First-principles data

MnCu2Te3 (space group No. 59)
functional: r2SCAN
E_f: -0.23 eV/atom

CoMoB (space group No. 62)
functional: r2SCAN
E_f: -0.38 eV/atom